Simulation summary

Calculations on the aqueous HF + HCl etch step that breaks the Si-O bond of the SiO2 model cluster Si(OSiH3)2(OH)-OH (3 further explicit waters, etchant at 1 mol/L, its parts already together, associative path) with ωB97M-V/SMD//B3LYP-D4 (remark: this method missed its lab check) yield an electronic energy change on forming the reactant complex from the isolated reactants of -46.8 kJ/mol, a relative electronic energy of TS1 (Si–F formation and 3 H transfers, separated reactants taken as zero) of -11.2 kJ/mol, an electronic energy of the adduct intermediate relative to the separated reactants of -63.1 kJ/mol, an E_el(TS2, Si–O cleavage) − E_el(separated reactants) of -49.5 kJ/mol and an electronic energy of the product complex relative to the isolated reactants of -77.4 kJ/mol. Calculations on the point defect As_Al in alpha-alumina [#167] (net spin 1 μB at charge -1 and 0 μB at charge -2) with hybrid DFT (HSE06) yield a (1-/2-) CTL above the VBM of 6.37 eV and a (1-/2-) CTL below the CBM of 1.74 eV. Calculations on F on O's site next to Y on Zr's site in ZrSiO4 [I41/amd] (in its lowest form at each charge) with hybrid DFT (HSE06) (remark: the supercell may bias an open shell's anisotropy; not checked against measurements) yield a thermodynamic transition level ε(+1/0) relative to the valence band maximum at a hydrostatic volumetric strain of -1.5% of 0.002 eV, a thermodynamic transition level ε(+1/0) relative to the valence band maximum at a hydrostatic volumetric strain of +1.5% of 0.044 eV, a CTL (+1/0) referenced to the valence band edge, +2% in-plane biaxial strain on (001) of 0.065 eV, a thermodynamic transition level (+1/0) relative to the valence band maximum, uniaxial stress along [100] giving -1% strain, energetically preferred orientation of 0.027 eV and a thermodynamic transition level (+1/0) relative to the valence band maximum, uniaxial stress along [100] giving +1% strain, energetically preferred orientation of 0.039 eV. Calculations on a V_O-Nb_Hf pair in baddeleyite-type hafnium oxide (charge -1, spin 1, on the O site with 4 Hf at a mean 2.20 Å, about C1 symmetry, nucleus: Nb with 6 O at 2.12 to 2.26 Å, part of the defect and with the most spin) with hybrid DFT (HSE06) (remark: transition-metal guests' couplings missed their lab check; the orbital term is left out, and may be large) yield an axial part (A∥ − A_iso)/2 of the niobium-93 hyperfine tensor of 24.4 MHz. With ωB97M-V//r2SCAN+rVV10, we obtain for the reaction O-GaMe2* + O3 → O-GaMe(OOOMe)* (oxidant's insertion; following O-H* + GaMe3 → O-GaMe2* + CH4; the grafted Ga is bonded to one O and one OH of the surface) on α-cristobalite SiO2(101) with 4.9 single Si-OH groups per nm² (1.63 nm² cell) (remark: not checked against measurements; a higher saddle may lie on the way; a lower path may exist; one determinant describes ozone poorly; the saddle covers only a later part of the step; the saddle covers only part of the step; the saddle may be that of another motion) an activation energy of the reverse reaction of 2.74 eV. Calculations on the gas-phase oxidative addition Mo(CH2CHCH2)Cp(CO) + CH4 → MoH(CH2CHCH2)(CH3)Cp(CO) with ωB97M-V//ωB97X-D3(BJ) (remark: this method missed its lab check on transition metals' reaction enthalpies; the path may end in a higher isomer of the product) yield a molar reaction enthalpy Δ_rH at T = 298 K of 0.5 kJ/mol, a Δ_rG(100 °C, 1 bar) of 59.2 kJ/mol, a Δ_rG(200 °C, 1 bar) of 74.8 kJ/mol, a Δ_rG(300 °C, 1 bar) of 90.2 kJ/mol and a Δ_rG(400 °C, 1 bar) of 105.4 kJ/mol. With LAK ΔSCF on r2SCAN geometries, we obtain for an O atom (neighbours Zn at 1.86 Å (which has 3 O), In at 2.07 Å (4 O), In at 2.11 Å (5 O); 2.5 Å from the defect) at an O vacancy holding one H (charge +1; as H on metal; the missing O was bonded to 3 In and 1 Ga; nearest metals Ga at 1.7 Å, In at 2.4 Å, In at 2.4 Å, In at 2.8 Å and Zn at 3.5 Å) in amorphous phase of In-Ga-Zn-O with 5:1:6 cation stoichiometry (remark: not checked against measurements; a learned potential made the glass; without the cell's charged background, about 0.2 eV higher per unit of positive charge) an O 1s chemical shift in binding energy, referenced to the average of all O sites in the defect-free film of 0.11 eV. Calculations on a Ga atom (neighbours O at 1.88, 1.91, 1.92, 1.92 and 1.98 Å; nearest metal Ga at 2.90 Å) in amorphous phase of In-Ga-Zn-O with 1:4:1 cation stoichiometry (defect-free, quenched sample 4) with HSE06 ΔSCF on r2SCAN geometries (remark: not checked against measurements; a learned potential made the glass) yield a Ga 2p chemical shift in binding energy, referenced to the average of all Ga sites in the defect-free film of 0.19 eV. With hybrid DFT (HSE06), we obtain for Pd on Zn's site in wurtzite ZnO [P63mc] (charge 0, spin 1, about Cs symmetry, nucleus: Zn with 4 O at 1.96 to 1.98 Å, 3.16 Å from the atom with the most spin, mean of 2 alike) (remark: the isotropic part lacks core polarization) an isotropic part of the zinc-67 hyperfine coupling of -1.76 MHz and an axial hyperfine parameter b(⁶⁷Zn) (where A∥ = a + 2b) of -0.33 MHz. With r2SCAN+rVV10, we obtain for one H2O molecule in glassy MgSiO3 (at one cell's bottleneck, in a ring of 2 Mg, 5 Si and 7 O atoms, centred 1.75 Å from the nearest atom of the undisturbed glass, closest contact H to O 1.85 Å, at the transition state) (remark: a learned potential made the glass; for the intact gas, which may also react with the glass; one of the path's saddles is unconfirmed, so the barrier may be too low; a lower path may be missing) a rigid-host harmonic frequency ω of guest mode 7 (in descending order of frequency) of 310 cm⁻¹ and a rigid-host harmonic frequency ω of guest mode 8 (in descending order of frequency) of 250 cm⁻¹. With PBEsol on HSE06 geometries, we obtain for a V_Al-Mg_Al pair in aluminum nitride (charge -1, spin 3/2, about Cs symmetry) a total spin population on the Al atoms of 0.07 electrons, a total spin population on the Mg atoms of 0.01 electrons and a total spin population on the N atoms of 2.93 electrons. With HSE06 on r2SCAN geometries, we obtain for an O atom (bonded to 1 In, 1 Ga and 2 Zn; 2.94 Å from the defect) at interstitial H (charge -1; as H on metal; nearest metals In at 1.9 Å, In at 2.2 Å, Ga at 2.8 Å, Zn at 2.9 Å and In at 2.9 Å) in amorphous phase of In-Ga-Zn-O with 3:1:1 cation stoichiometry (remark: such values missed their lab check; a learned potential made the glass; usually not the lowest form at this charge) a nuclear quadrupole coupling constant C_Q of ¹⁷O of 1.36 MHz. With rev-vdW-DF2//r2SCAN+rVV10, we obtain for the etch step (*Si)SiF3 + Br(g) → *Si• + SiBrF3(g) (Br• breaking the last Si-Si back bond; once the site has reacted with 2 F2) on Si(100)-(2×1), with one F on each dimer atom (1.18 nm² cell) (remark: not checked against measurements; its electronic state is in doubt) a product desorption energy of 0.39 eV. With HSE06 ΔSCF, we obtain for a C atom (bonded to 3 Si at 1.80 to 1.82 Å; 1.9 Å from the defect's centre; 3.4 Å into the 4H-SiC from the interface at the C face (000-1) of 4H-SiC) at interstitial H (charge -1; 2.1 Å into the 4H-SiC from the interface at the C face (000-1) of 4H-SiC) in a stack of nitrided SiO2 on the polar faces of 4H-SiC (remark: atoms' shifts narrowly missed their lab check; one small model of the interface) a C 1s binding energy minus its average over interior sites of the 4H-SiC without the defect of -1.85 eV. Calculations on a P_Si-F_O pair in disilicon dinitride oxide [#36] (charge -1, spin 1/2, about C1 symmetry, nucleus: O with 2 Si at 1.59 to 1.62 Å, 2.84 Å from the atom with the most spin) with hybrid DFT (HSE06) (remark: this charge is never the stable one) yield a smallest-magnitude principal value of the ¹⁷O hyperfine tensor of -20.3 MHz, a principal component of A(¹⁷O) with the second-largest magnitude of -20.7 MHz, a ¹⁷O HFC principal value A_ii (greatest in magnitude) of -39.0 MHz and a core correction A_1c to the ¹⁷O Fermi-contact hyperfine coupling of 4.51 MHz. With optB88-vdW on rev-vdW-DF2 geometries, we obtain for an ordered monolayer of the carboxylic acid C7H5F9O2 (R-COOH → RCOO* + H*, R = 1H,1H,2H,2H-perfluorohexyl, H* on a surface anion) on pristine m-WO3(001) (3.69 molecules per nm², 2 per cell) (remark: not checked against measurements; protons moved, so the layer isn't quite the equation's product) an average reaction energy per adsorbate (uncoated surface and gas as reference, negative = favourable) of -2.16 eV. Calculations on an O atom (bonded to 3 In at 2.05 to 2.12 Å) in amorphous phase of In-Ga-Zn-O with 10:1:1 cation stoichiometry (defect-free, quenched sample 7) with HSE06 on r2SCAN geometries (remark: such values missed their lab check; a learned potential made the glass) yield a nuclear quadrupole coupling constant C_Q of ¹⁷O of -5.31 MHz. With r2SCAN+rVV10//rev-vdW-DF2, we obtain for the reaction IrCl3* → IrCl2* + Cl* on Si-terminated IrSi(011) (axes b < a < c) precovered with 3.8 N(CH3)2 per nm² (1.57 nm² cell) (remark: the same calculation in rev-vdW-DF2 missed its lab check on clean surfaces' barriers; the saddle has no imaginary mode on a rigid slab; the layer rearranges into a higher form than its reference, and a lower one may exist; an earlier saddle may be higher) an E_TS relative to the gas-phase reactant of -4.39 eV. With r2SCAN+rVV10, we obtain for a surface O atom (bonded to H and 2 La; 0.2 Å above the adsorbate-free surface's top heavy atom) beside reacted F2 (split into 2 × F (on La)) on (0001)-oriented hexagonal La2O3 with a hydroxylated surface carrying 10.0 OH sites per nm² (coverage 0.83 per nm²) (remark: one of several forms of this termination; the surface is metastable, as it has a lower form; other products may be lower) a bond length d(O-H) of 0.96 angstrom, a d_min(O–La) of 2.43 angstrom and a distance from O to its farthest bonded La neighbor of 2.46 angstrom. Calculations on the reaction Al(C2H5)(dmap)* → Al(C2H5)* + dmap* on Al/Cu-terminated η2-CuAl(001) (axes b < c < a) (dmap: 1-dimethylamino-2-propoxide) with harmonic transition-state theory on rev-vdW-DF2 (remark: this method missed its lab check on barriers; DFT didn't follow the whole path) yield a log10(k_1/s⁻¹), forward step, T = 200 °C of 3.0, a log10(k_1/s⁻¹), forward step, T = 300 °C of 4.8, a log10(k_1/s⁻¹), forward step, T = 400 °C of 6.0 and a log10 of the site-normalized backward rate constant in s⁻¹ at unit coverages, 300 °C of 7.0. With LAK on r2SCAN geometries, we obtain for an O atom (bonded to 1 In, 1 Ga and 1 Zn; 2.90 Å from the defect) at an O vacancy holding one H (charge -1; as H on metal; the missing O was bonded to 1 In, 1 Ga and 2 Zn; nearest metals Zn at 1.9 Å, Zn at 2.0 Å, Ga at 2.0 Å, In at 2.2 Å and Zn at 2.8 Å) in amorphous phase of In-Ga-Zn-O with 1:3:6 cation stoichiometry (remark: such values missed their lab check; a learned potential made the glass; it may ionize in a larger cell; metals trap two of the electrons, and in HSE06 such forms are almost never as stable as charge +1) a nuclear quadrupole coupling constant C_Q of ¹⁷O of 4.76 MHz. With RPBE on rescaled r2SCAN geometries, we obtain for Cl trapped at a vacancy of N in Ti2CN [I41/amd] (Cl next to 6 Ti and 8 C and 4 N, including the vacancy's formation, Cl taken from Cl2 gas, removed N referred to the pure element) (remark: not checked against measurements) a solution energy E_sol excluding zero-point energy of 3.13 eV and a ΔE_sol (with r2SCAN ZPE correction) of 3.18 eV. Calculations on the point defect Sn_Ge in tetragonal germanium dioxide (neutral) with r2SCAN + T-matrix (remark: not checked against measurements) yield a f_res,min from the phonon scattering phase shifts, sharp or broad resonance of 4.3 THz. With r2SCAN with half a core hole, we obtain for an O atom (neighbours Zn at 1.94 Å (which has 4 O), Zn at 1.97 Å (5 O), Zn at 2.10 Å (5 O), In at 2.12 Å (6 O)) in amorphous ternary oxide containing indium and zinc in a mole ratio of 1 to 5 (defect-free, quenched sample 2, 1 eV broadening, energy scale calibrated to ZnO's measured peak) (remark: not checked against measurements; a learned potential made the glass) a σ_abs at the only O K-edge peak of 1.13 Mb.